1. rubidium gold fluoride (RbAuF₆) in R3̄, neutral Fᵢ, 24-atom cell: DFT-HSE06 maximum host-atom displacement 0.565 Å
2. niobium tungsten vanadium sulfide (NbWV₂S₈) in P3m1, neutral Oᵢ, 36-atom cell: r2SCAN+D3(BJ) maximum host-atom displacement 0.834 Å
3. Ga₈Te₃SeS₄ in P1, neutral Teᵢ, 32-atom cell: r2SCAN+D3(BJ) maximum host-atom displacement 0.642 Å
4. barium strontium bismuth fluoride (BaSrBiF₂) in I4mm, neutral Fᵢ, 25-atom cell: DFT-PBEsol maximum host-atom displacement 0.690 Å
5. intermetallic La₃Pd in Cmcm, neutral Laᵢ, 24-atom cell: DFT-r2SCAN maximum host-atom displacement 0.363 Å
6. Mo₃ReS₆Se₂ in Pmm2, neutral Seᵢ, 24-atom cell: r2SCAN+D3(BJ) (remark: doubtful: a label or description may not fit the structure that was computed) maximum host-atom displacement 1.145 Å
7. intermetallic PtCu₈ in I4/mmm, neutral Oᵢ, 27-atom cell: DFT-r2SCAN maximum host-atom displacement 0.180 Å
8. Pb₃SeTe₂ in P1̄, neutral Teᵢ, 24-atom cell: DFT-PBEsol maximum host-atom displacement 1.427 Å
9. cryolite-type sodium hexafluoroferrate(III), neutral V_F (site 1 of 3), 40-atom cell: DFT-r2SCAN maximum host-atom displacement 0.707 Å
10. intermetallic Au₅Cu₃Sn₈ in P3m1, neutral Auᵢ, 48-atom cell: DFT-r2SCAN maximum host-atom displacement 0.400 Å
11. calcium iron nitride (Ca₆FeN₅) in P6₃/mcm, neutral Nᵢ, 24-atom cell: DFT-r2SCAN maximum host-atom displacement 0.343 Å
12. calcium palladium oxide (CaPdO₃) in P6₃22, neutral Caᵢ, 30-atom cell: DFT-r2SCAN maximum host-atom displacement 0.335 Å
13. michenerite (PdBiTe), neutral Hᵢ, 24-atom cell: DFT-r2SCAN maximum host-atom displacement 0.121 Å
14. cadmium zinc telluride (Cd₇ZnTe₈) in P3m1, neutral Oᵢ, 48-atom cell: DFT-HSE06 maximum host-atom displacement 0.632 Å
15. potassium scandium thallium iodide (KScTl₂I₆) in R3, neutral Tlᵢ, 30-atom cell: DFT-r2SCAN maximum host-atom displacement 0.651 Å
16. Nb2Ru in I4/mmm, neutral N interstitial, 27-atom cell: DFT-r2SCAN maximum host-atom displacement 0.392 Å